r2SCAN on r2SCAN+rVV10 geometries gives intact adsorbed TaF5 on bare Mo(110) (coverage 0.89 per nm²) (remark: partly dissociated, with a bond stretched by over 18%) a work function after adsorption of 4.93 eV. r2SCAN on r2SCAN+rVV10 geometries predicts that the adsorbed product of the step TaCl5 → TaCl4* + Cl* on pristine Ta(110) (areal coverage of 0.81 per square nanometer) (remark: the product may have lower forms) has a work function after adsorption of 4.39 eV.